{"compound": "TiNb2N3", "space_group": "Cmcm, orthorhombic", "system": "niobium-site hafnium (Hf_Nb) (site 1 of 2), x_Hf = 25%", "method": "r2SCAN+SOC", "density of states N(E) averaged over approximately E_F ± 0.4 eV [states/eV per atom]": 0.401}
{"compound": "ZrNbB4", "space_group": "Pmmm", "method": "PBE", "density of states N(E) averaged over approximately E_F ± 0.4 eV [states/eV per atom]": 0.262, "highest zone-center phonon frequency of the computed cell [cm^-1]": 798.1, "ZrB2–NbB2 mixing energy (P6/mmm endmembers as reference) [meV per atom]": 2.563}
{"compound": "Hf2GeSiTe2", "space_group": "P-4m2, tetragonal", "system": "hafnium-site vanadium, 1 in every 8 substituted", "method": "PBE", "density of states N(E) averaged over approximately E_F ± 0.4 eV [states/eV per atom]": 0.285}
{"compound": "Zr3O", "space_group": "R-3c, rhombohedral", "system": "oxygen-site carbon (C_O), 1 in every 8 substituted", "method": "PBEsol", "density of states N(E) averaged over approximately E_F ± 0.4 eV [states/eV per atom]": 0.653}
{"compound": "pyrite-type PdS2", "method": "PBEsol", "density of states N(E) averaged over approximately E_F ± 0.4 eV [states/eV per atom]": 0.552}
{"compound": "SnSTe", "system": "isolated sheet", "method": "PBE", "density of states N(E) averaged over approximately E_F ± 0.4 eV [states/eV per atom]": 0.238}
{"compound": "Hf3WO8", "space_group": "Cmmm, orthorhombic", "method": "LDA", "remark": "doubtful", "density of states N(E) averaged over approximately E_F ± 0.4 eV [states/eV per atom]": 0.517}
{"compound": "WMoN2", "space_group": "P3m1, trigonal", "system": "neutral nitrogen vacancy (V_N) (site 4 of 4), 32-atom supercell", "method": "LDA", "density of states N(E) averaged over approximately E_F ± 0.4 eV [states/eV per atom]": 0.421}
{"compound": "HfZr2NbN4", "space_group": "P-6m2, hexagonal", "system": "nitrogen-site boron (B_N) (next to 3 Nb and 3 Zr), 1 in every 16 substituted", "method": "PBE", "density of states N(E) averaged over approximately E_F ± 0.4 eV [states/eV per atom]": 0.294}
{"compound": "hexagonal CoNiP", "space_group": "P-62m", "method": "LDA", "remark": "doubtful", "density of states N(E) averaged over approximately E_F ± 0.4 eV [states/eV per atom]": 0.585}
{"compound": "WHfS2Se2", "space_group": "P3m1, trigonal", "system": "hafnium-site bismuth (Bi_Hf), 1 in every 4 substituted", "method": "rev-vdW-DF2", "density of states N(E) averaged over approximately E_F ± 0.4 eV [states/eV per atom]": 0.223}
{"compound": "FeCoSn2", "space_group": "P6/mmm, hexagonal", "method": "PBE", "density of states N(E) averaged over approximately E_F ± 0.4 eV [states/eV per atom]": 0.839, "DOS spin polarization near E_F [%]": -8.81, "maximum local spin moment [μ_B]": 2.103}
{"compound": "Ti2MoSi6", "space_group": "C222, orthorhombic", "system": "molybdenum-site vanadium, 1 in every 4 substituted", "method": "PBEsol", "density of states N(E) averaged over approximately E_F ± 0.4 eV [states/eV per atom]": 0.321}
{"compound": "TaTi3Si4", "space_group": "Pmmm", "method": "PBE", "density of states N(E) averaged over approximately E_F ± 0.4 eV [states/eV per atom]": 0.579}
{"compound": "Si4GeC3", "space_group": "P-43m, cubic", "method": "PBE", "remark": "doubtful", "density of states N(E) averaged over approximately E_F ± 0.4 eV [states/eV per atom]": 0.114}
{"compound": "NbMoSe4", "space_group": "P-3m1, trigonal", "method": "PBE+D3(BJ)", "remark": "doubtful", "density of states N(E) averaged over approximately E_F ± 0.4 eV [states/eV per atom]": 0.384}